{"compound": "CdCl2", "system": "2D slab", "method": "WC", "mean in-plane stiffness (2D Young's modulus) [N/m]": 27.50}
{"compound": "InS", "system": "2D slab", "method": "DFT-PBEsol", "mean in-plane stiffness (2D Young's modulus) [N/m]": 57.77}
{"compound": "BSb", "system": "2D slab", "method": "PET-OMAD-S (machine-learned potential)", "mean in-plane stiffness (2D Young's modulus) [N/m]": 80.21}
{"compound": "Cl4PbSn", "system": "2D slab", "method": "PET-OMat-S (machine-learned potential)", "mean in-plane stiffness (2D Young's modulus) [N/m]": 15.90}
{"compound": "ordered In0.5Ga0.5S", "system": "2D slab", "method": "DFT-r2SCAN", "mean in-plane stiffness (2D Young's modulus) [N/m]": 70.58}
{"compound": "GeS", "system": "sheet", "method": "DFT-PBE", "mean in-plane stiffness (2D Young's modulus) [N/m]": 18.09}
{"compound": "Bi2Se3", "system": "2D slab", "method": "revPBE+D3(BJ)", "mean in-plane stiffness (2D Young's modulus) [N/m]": 65.56}
{"compound": "Si", "system": "2D slab", "method": "DFT-PBEsol", "mean in-plane stiffness (2D Young's modulus) [N/m]": 70.31}
{"compound": "SSeZr", "system": "2D slab", "method": "DFT-PBE", "mean in-plane stiffness (2D Young's modulus) [N/m]": 69.25}
{"compound": "WMoS4", "system": "sheet", "method": "DFT-PBEsol", "mean in-plane stiffness (2D Young's modulus) [N/m]": 140.4}
{"compound": "ordered Ge0.5Sn0.5S2", "system": "2D slab", "method": "MACE-MPA-0 (machine-learned potential)", "mean in-plane stiffness (2D Young's modulus) [N/m]": 65.83}
{"compound": "PtSSe", "system": "2D slab", "method": "SevenNet-0 (machine-learned potential)", "mean in-plane stiffness (2D Young's modulus) [N/m]": 27.20}
{"compound": "CdF2", "system": "2D slab", "method": "DFT-PBEsol", "mean in-plane stiffness (2D Young's modulus) [N/m]": 39.09}
{"compound": "CaCl4Zn", "system": "2D slab", "method": "DFT-PBE", "mean in-plane stiffness (2D Young's modulus) [N/m]": 29.45}
{"compound": "C", "system": "2D slab", "method": "DFT-PBE", "mean in-plane stiffness (2D Young's modulus) [N/m]": 342.7}
{"compound": "MoS2", "system": "2D slab", "method": "Stillinger-Weber (force field)", "mean in-plane stiffness (2D Young's modulus) [N/m]": 97.70}
{"compound": "Cl2Zn", "system": "2D slab", "method": "LAK", "mean in-plane stiffness (2D Young's modulus) [N/m]": 32.63}
{"compound": "ordered In0.5Ga0.5S0.5Se0.5", "system": "2D slab", "method": "DFT-PBE", "mean in-plane stiffness (2D Young's modulus) [N/m]": 56.76}
{"compound": "ordered InTe0.5Se0.5", "system": "2D slab", "method": "PET-OMAD-S (machine-learned potential)", "mean in-plane stiffness (2D Young's modulus) [N/m]": 40.60}
{"compound": "Se2Ti", "system": "2D slab", "method": "GFN1-xTB (tight binding)", "mean in-plane stiffness (2D Young's modulus) [N/m]": 34.73}
{"compound": "GaSe", "system": "2D slab", "method": "DFT (LDA)", "mean in-plane stiffness (2D Young's modulus) [N/m]": 73.24}
{"compound": "HgGaSSe", "system": "sheet", "method": "PET-OMat-S (machine-learned potential)", "mean in-plane stiffness (2D Young's modulus) [N/m]": 32.63}
{"compound": "MoTe2", "system": "2D slab", "method": "Stillinger-Weber (force field)", "mean in-plane stiffness (2D Young's modulus) [N/m]": 80.38}
{"compound": "HfSe2", "system": "2D slab", "method": "DFT-PBE", "mean in-plane stiffness (2D Young's modulus) [N/m]": 66.40}
{"compound": "MoSe2", "system": "2D slab", "method": "Stillinger-Weber (force field)", "mean in-plane stiffness (2D Young's modulus) [N/m]": 103.3}
{"compound": "AlBP2", "system": "2D slab", "method": "RPBE+D3", "mean in-plane stiffness (2D Young's modulus) [N/m]": 82.13}
{"compound": "PtS2", "system": "2D slab", "method": "SevenNet-0 (machine-learned potential)", "mean in-plane stiffness (2D Young's modulus) [N/m]": 34.47}
{"compound": "Se2Zr", "system": "2D slab", "method": "DFT-PBEsol", "mean in-plane stiffness (2D Young's modulus) [N/m]": 65.90}
{"compound": "GaSSeTl", "system": "2D slab", "method": "PET-OMAD-S (machine-learned potential)", "mean in-plane stiffness (2D Young's modulus) [N/m]": 53.10}
{"compound": "BrIPb", "system": "2D slab", "method": "SevenNet-l3i5 (machine-learned potential)", "mean in-plane stiffness (2D Young's modulus) [N/m]": 13.09}
{"compound": "GaTe", "system": "2D slab", "method": "optB88-vdW", "mean in-plane stiffness (2D Young's modulus) [N/m]": 54.15}
{"compound": "CrGaS2Br2", "system": "sheet", "method": "DFT-PBEsol", "mean in-plane stiffness (2D Young's modulus) [N/m]": 77.11, "highest spin moment of any atom [Bohr magnetons]": 2.675}